When a (101)-oriented Y2ScCu3 surface in #123 (9.6 Å slab) is calculated with HSE06, the computed band gap Eg is 0.00 eV. When a (100)-oriented BaIrNiSi2 surface in #119 (4.0 Å slab) is calculated with r²SCAN, the E_vac − EF is 4.28 eV.